First-principles data

Crystal	Symmetry	System	Theory	Remark	Result
amorphous In-Ga-Zn oxide (In:Ga:Zn = 3:2:1)	-	Ga atom (bonded to 5 O; 3.69 Å from the defect) at interstitial H (charge -1; as a hydroxyl; nearest metals Ga at 2.4 Å, Ga at 2.5 Å, Zn at 2.5 Å, In at 2.7 Å and In at 2.7 Å)	LAK on r2SCAN geometries	such values missed their lab check; a learned potential made the glass; it may ionize in a larger cell; metals trap two of the electrons, and in HSE06 such forms are almost never as stable as charge +1	quadrupole coupling C_Q of ⁷¹Ga -5.2 MHz
amorphous ternary oxide containing indium and zinc in a mole ratio of 5 to 1	-	In atom (bonded to 4 O; to 5 O without the defect; 2.70 Å from the defect) at interstitial H (charge -1; as a hydroxyl; nearest metals In at 2.7 Å, In at 2.7 Å, In at 2.9 Å, In at 3.3 Å and In at 3.3 Å)	LAK on r2SCAN geometries	such values missed their lab check, which had only other elements; a learned potential made the glass; metals trap two of the electrons, and in HSE06 such forms are almost never as stable as charge +1; includes a lasting rearrangement of the glass	quadrupole coupling C_Q of ¹¹⁵In 221 MHz
conversion of HF and Ge(OH)(OGeOH) to GeF(OH) and Ge(OH)2 in an aqueous medium	-	undissociated molecules at 1 mol/L in pure water, no explicit solvent	ωB97M-V/SMD//B3LYP-D4	checked against only a few measurements; the continuum hydrates HF too weakly	Gibbs energy of reaction at 25 °C -41.4 kJ/mol; electronic energy of reaction -34.4 kJ/mol
otherwise clean InAs(110) surface	-	reaction AsH2C(CH3)3(g) + CH3* → AsHC(CH3)3* + CH4(g) (exchange with a surface group; the molecule's H atom bonds to the surface group's C atom, and the rest of the molecule stays on the surface) at a surface In atom, a neighbouring As bears H, 1.57 nm² cell	transition-state theory on HSE06-D3(BJ)//r2SCAN+rVV10	not checked against measurements	log10 of the rate constant of crossing the barrier in s⁻¹ (from the adsorbed state, 400 °C) 4.3; log10 of the rate constant of crossing the barrier in s⁻¹ (from the adsorbed state, 550 °C) 5.7; log10 of the rate constant of crossing the barrier in s⁻¹ (from the adsorbed state, 700 °C) 6.7
Al2O3 on Ge(001)	-	Ge atom (bonded to 1 O at 1.86 Å, 1 F at 2.02 Å and 3 Ge at 2.49 to 2.69 Å; bonded to the added F; 0.2 Å into the Ge from the interface) at a Ge dangling bond (backed by three Ge) with added F (charge 0; 0.1 Å into the amorphous Al2O3 from the interface) in a stack	HSE06 ΔSCF	atoms' shifts narrowly missed their lab check; one small model of the interface; includes a wider rearrangement of the stack	core-level Ge 2p binding-energy shift (relative to the mean line inside the Ge without the defect) 0.81 eV
Al(C2H5)F2(a) → AlF2(a) + C2H5(a) at the Al-terminated Ni2Al3(10-11) surface	-	-	harmonic transition-state theory on rev-vdW-DF2	this method missed its lab check on barriers	log10 of the forward rate constant in s⁻¹ (200 °C) 6.9; log10 of the forward rate constant in s⁻¹ (300 °C) 7.9; log10 of the forward rate constant in s⁻¹ (400 °C) 8.6; log10 of the backward rate constant in s⁻¹ (300 °C, per site at unit coverages) 9.6; log10 of the reaction probability per collision from the gas (300 °C) 0.0
(CH3)3CNH2* dissociation to (CH3)3CNH* + H* on C6H6/Mo(110) with 1.7 C6H6 species/nm²	-	1.75 nm² cell	harmonic transition-state theory on r2SCAN+rVV10//rev-vdW-DF2	the same calculation in rev-vdW-DF2 missed its lab check on clean surfaces' barriers; may be too fast, as any rise to the separated fragments isn't counted	log10 of the forward rate constant in s⁻¹ (200 °C) 7.0; log10 of the forward rate constant in s⁻¹ (300 °C) 8.0; log10 of the forward rate constant in s⁻¹ (400 °C) 8.7
CH2CO adsorbed on Rh(100)	-	-	detailed balance with unit sticking on rev-vdW-DF2	this method missed its lab check on binding energies	log10 of the desorption rate constant in s⁻¹ (200 °C) -5.3; log10 of the desorption rate constant in s⁻¹ (300 °C) -1.2; log10 of the desorption rate constant in s⁻¹ (400 °C) 1.6
amorphous InGaZnO_x (In/Ga/Zn molar ratio 2/1/1)	-	In atom (neighbours O at 2.10, 2.14, 2.15, 2.16 and 2.17 Å; nearest metal Zn at 3.14 Å; 3.8 Å from the defect) at interstitial H (charge +1; as a hydroxyl; nearest metals Zn at 2.5 Å, In at 2.6 Å, Zn at 2.7 Å, Ga at 2.9 Å and Zn at 2.9 Å)	HSE06 ΔSCF on r2SCAN geometries	not checked against measurements; a learned potential made the glass; includes a lasting rearrangement of the glass; without the cell's charged background, about 0.2 eV higher per unit of positive charge	core-level In 3d binding-energy shift (relative to its element's mean in the defect-free film) 0.12 eV
4H-silicon carbide	-	Ga–F complex (Ga_Si–F_C), 4H polytype, charge +1, spin 1/2, on the hexagonal site of Si and the quasi-cubic site of C, about C1 symmetry, nucleus: Si with 3 C at 1.85 to 1.86 Å, with the most spin	PBEsol on HSE06 geometries	this charge is never the stable one; the isotropic part lacks core polarization	isotropic ²⁹Si hyperfine coupling a -188 MHz; axial ²⁹Si hyperfine coupling b (A∥ = a + 2b) -46.0 MHz
wurtzite zinc oxide	-	N–In complex (N_O–In_Zn), charge +1, spin 1/2, about C1 symmetry, nucleus: Zn with 3 O at 1.93 to 1.96 Å and 1 N at 2.12 Å, 2.12 Å from the atom with the most spin	HSE06 hybrid DFT	the isotropic part lacks core polarization	principal ⁶⁷Zn hyperfine value (smallest in size) -7.32 MHz; principal ⁶⁷Zn hyperfine value (middle in size) -37.8 MHz; principal ⁶⁷Zn hyperfine value (largest in size) -38.2 MHz
In2O3 (Ia-3) with S on 2.08% of the O sites (9.5×10²⁰ cm⁻³)	-	periodic array of neutral dopants, at the undoped r2SCAN lattice, no spin-orbit coupling	LAK on r2SCAN geometries	not checked against measurements	shift on doping of the lowest level into which the valence band edge splits -0.084 eV; spectral weight of the lowest level into which the valence band edge splits 18 %; shift on doping of the second-lowest level into which the valence band edge splits -0.001 eV; spectral weight of the second-lowest level into which the valence band edge splits 69 %
InAl3As4	P-43m	Ta on In's site, an ordered alloy	DD-RSH-CAM	spin-orbit coupling matters here, and is left out; less sure for a partly filled d or f shell; a charge may not be stable	transition level above valence band (0/-1) 2.23 eV; transition level below conduction band (0/-1) 0.03 eV
gas-phase protolysis Mo(N(CH3)2)4 + CH3CH(CH3)OH → Mo(CH3CH(CH3)O)(N(CH3)2)3 + HN(CH3)2	-	-	PBE0-D3(BJ)//ωB97X-D3(BJ)	the same calculation in ωB97M-V missed its lab check on transition metals' reaction enthalpies	reaction enthalpy at 298 K -17.5 kJ/mol
α-cristobalite SiO2(101) with 4.9 single silanols per nm²	-	O atom (in C12H29O4Zr; bonded to C and Zr; one of 3 alike) of reacted Zr(OiPr)4 (turned into C12H29O4Zr (with H from the slab, on O)), coverage 0.61 per nm²	PBEsol ΔSCF on r2SCAN+rVV10 geometries	its lab check passed, but had no case like this; other products may be lower	core-level O 1s binding energy (from the vacuum level of the adsorbate-free surface, calibrated to one measured line) 535.93 eV; core-level O 1s binding-energy shift (relative to the substrate's own line) -2.01 eV
(0001)-oriented β-Si3N4 covered by OH and NH species at respective areal densities of 6.0 and 6.0 per nm²	-	etch step (*N)2(*NH)Si(OH) + H2O(g) + H2O(g) → (*N)(*NH)Si(OH)2 + *NH + H2O(g) (H2O breaking the Si-N back bond (to *N), with a second H2O as the proton's relay), 1.50 nm² cell	HSE06-D3(BJ)//r2SCAN+rVV10	not checked against measurements; the surface is metastable, as it has a lower form	co-adsorption energy of both molecules before reaction (negative if bound) -1.14 eV; reaction energy (from the separated reactants to the separated products) 0.61 eV; reaction energy (from the separated reactants to the separated products, at the best site found) 0.11 eV; reaction energy (from the separated reactants to the adsorbed products, before desorption) 0.19 eV
HfZrO4	Pc	La on Hf's site next to Ta on Hf's site, an ordered alloy, in its lowest form at each charge	HSE06 hybrid DFT	the spin is unsure; not checked against measurements	relaxation volume (charge -2, Fermi level at the valence band top) 13.8 Å³; relaxation volume (charge -2, Fermi level at the conduction band bottom) 10.3 Å³; slope of the formation energy with tensile biaxial strain in the (001) plane (charge -2, Fermi level at the valence band top) -167 meV/%; slope of the formation energy with tensile strain under uniaxial stress along [100] (charge -2, Fermi level at the valence band top) -27 meV/%
AlAs (aluminum arsenide)	No. 216	in compression along [110], other stresses relaxed	r2SCAN meta-GGA	-	true compressive stress (at 12% compressive strain) 19.0 GPa
amorphous InGaZnO4 with 6.9 OH/nm²	-	band of the symmetric Sn-C stretch of CH3 bonded to Sn (one mode per cell) at the reacting site after the step O-SnMe3* + H2O → O-SnMe2(OH)* + CH4 (earlier: SnMe4 binds at O-H and loses Me as CH4), 1.2 nm² cell	r2SCAN+rVV10	not checked against measurements; one small patch, and a learned potential made the glass; the product may have lower forms	infrared intensity (per cell, field normal to the surface) 4.7 km/mol
amorphous ternary oxide containing indium and zinc in a mole ratio of 1 to 5	-	O atom (bonded to 2 In and 2 Zn; 3.45 Å from the defect) at an O vacancy (charge +2; the missing O was bonded to 1 In and 3 Zn; nearest metals Zn at 2.0 Å, Zn at 2.2 Å, Zn at 2.5 Å, In at 2.6 Å and In at 3.3 Å)	r2SCAN meta-GGA	not checked against measurements; a learned potential made the glass; without the cell's charged background, about 0.2 eV higher per unit of positive charge; with the core hole its sign may differ	initial-state O 1s binding-energy shift (relative to its element's mean in the defect-free film) 0.08 eV; initial-state O 1s binding-energy shift (relative to the same atom without the defect) -0.17 eV
amorphous InGaZnO_x (In/Ga/Zn molar ratio 1/1/4)	-	Zn atom (bonded to 4 O; to 5 O without the defect; 3.60 Å from the defect) at interstitial H (charge -1; as H on metal; nearest metals Zn at 1.6 Å, Zn at 1.7 Å, Ga at 3.0 Å, Ga at 3.1 Å and Zn at 3.6 Å)	LAK on r2SCAN geometries	such values missed their lab check; a learned potential made the glass; usually not the lowest form at this charge	quadrupole coupling C_Q of ⁶⁷Zn 23.2 MHz
NiCp(NO) adsorbed on Al/Ni-terminated NiAl(110) precovered with 22.4 Ni per nm²	-	0.94 nm² cell	RPBE//rev-vdW-DF2	the same calculation in rev-vdW-DF2 missed its lab check on clean surfaces; the surface itself rearranges; the layer rearranges into a higher form than its reference, and a lower one may exist; an adsorbed state may be short-lived	adsorption energy (negative if bound) -2.75 eV
an N vacancy near the interface of SiO2 on the polar faces of Al0.25Ga0.75N	-	5.9 Å into the Al0.25Ga0.75N from interface 2, the N face, (000-1), of Al0.25Ga0.75N against SiO2, at a site bonded to 2 Al + 2 Ga	HSE06 hybrid DFT	one site in one model; a metastable level; not converged with the cell's size; an unsure charge correction; this method missed its lab check	transition level above valence band of amorphous SiO2 (+2/+1) 2.03 eV; transition level below conduction band of amorphous SiO2 (+2/+1) 5.44 eV
ferroelectric orthorhombic zirconia	-	Re substitutional on Zr (Re_Zr)	r2SCAN meta-GGA	the spin is unsure	unpaired electrons (charge -5) 0.0
initially bare Si(100), with buckled dimers (p(2×2)), after adding 13.5 F per nm²	-	one impact of a neutral 25 eV Ne atom, incident along the normal, on a line that passes 0.72 Å from F 1.0 Å above the top and 1.81 Å from Si 0.2 Å below the top, slab at 0 K, at the moment of the greatest force on the projectile	r2SCAN molecular dynamics	one trajectory, not a mean	force on the projectile 40.1 eV/Å; distance from the projectile to the nearest F atom 1.33 Å; depth of the projectile (below the host's highest atom, negative above it) -1.90 Å; kinetic energy of the projectile 12.60 eV
interstitial Ir atom in sp²-bonded a-BN	-	charge +2, Fermi level at mid-gap, mean over cells' lowest sites	PBEsol on r2SCAN geometries	not checked against measurements; the glass is a bond-switching model; the glass settled further in some cells; an electronic state is unsure	solution energy (against bulk Ir) 3.86 eV; solution energy (against a free Ir atom) -4.52 eV
Ru(0001), with a full layer of H in fcc hollows	-	C atom (in a molecule with no bond to the surface; bonded to 2 H, N and C; one of 2 alike) of intact adsorbed trimethyl(pyrrolidino)silane, coverage 0.99 per nm²	RPBE ΔSCF on r2SCAN+rVV10 geometries	its lab check passed, but had no case like this; the hole is probably overscreened in this small cell	core-level C 1s binding energy (from the Fermi level, calibrated to one measured line) 285.03 eV
Cu (copper)	No. 225	ordered alloy formed by replacing 1 out of every 16 Cu atoms with Li, neutral Cu15Li cell of symmetry Im-3m, in tension along [110], other stresses relaxed	r2SCAN meta-GGA	-	true tensile stress (at 1% tensile strain) 1.34 GPa; true tensile stress (at 2.5% tensile strain) 2.95 GPa; true tensile stress (at 5% tensile strain) 4.54 GPa; true tensile stress (at 6.2% tensile strain) 4.95 GPa; true tensile stress (at 7.5% tensile strain) 5.05 GPa; true tensile stress (at 8.1% tensile strain) 5.01 GPa
bilayer of GaSe-type GaInTe2 (Te-Ga-In-Te from the bottom) in AbbA BaaB stacking	-	sites lettered from the bottom, anions in capitals	optB86b-vdW	not checked against measurements	electrostatic potential step (vacuum above minus below) -186.5 mV; interlayer shear mode of rigid layers 11.7 cm-1; interlayer breathing mode of rigid layers 21.6 cm-1
the gas-phase ligand exchange GaF3 + Zn(C2H5)2 → Ga(C2H5)F2 + Zn(C2H5)F	-	-	ωB97X-D3(BJ)	-	reaction entropy at 298 K and 1 bar 8.3 J/(mol K)
reaction Ti(N(CH3)2)2Cl2* → Ti(N(CH3)2)Cl2* + N(CH3)2* on Si-terminated C54-TiSi2(111) precovered with 7.3 CH3 per nm²	-	1.36 nm² cell	RPBE//rev-vdW-DF2	the layer has a lower arrangement that the search missed; the surface itself rearranges; counts from the reactant's rearranged layer; the top may be too high, as its layer is in a higher form than the reactant's; may include a further rebuilding of the surface; a lower path, on which other bonds change too, may exist; it binds differently on the clean surface	energy of the transition state less that on the clean surface, both relative to the gas 5.74 eV
PtAl2	Fm-3m	Sc migration by the vacancy mechanism, on Al's site, paired with a vacancy of Al, rich limits set by the pure elements or spontaneous vacancies, ignoring other compounds	PBEsol on r2SCAN geometries	the same calculation in r2SCAN missed its lab check; diffusion in real samples may be far faster	activation energy of diffusion with equilibrium vacancies (Pt-rich) 1.96 eV; activation energy of diffusion with equilibrium vacancies (Al-rich) 3.26 eV